Simulation summary

crystal; space group; system; method; result; lab value
tetragonal Mn₂RhAuSb₂; P-4m2; -; r2SCAN meta-GGA; "electronic density of states near the Fermi level (within about 0.2 eV) 0.351 states/eV per atom; electron spin polarization in an energy window around E_F 41.15 %; largest on-site spin moment 4.145 μ_B"; -
monoclinic In₅GaAl₂N₄As₄; Pm; using the In₅GaAl₂N₄P₄ cell parameters; DFT-LDA; electronic density of states near the Fermi level (within about 0.4 eV) 0.089 states/eV per atom; -
chalcopyrite CdGeAs2; I-42d; at 1 GPa; SCAN+rVV10; volume 24.5 Å^3/atom; -
monoclinic Ag₂ZnSiS₄; Pc; -; PBEsol+D3(BJ); theoretical band gap 1.59 eV; optical gap 3.28 eV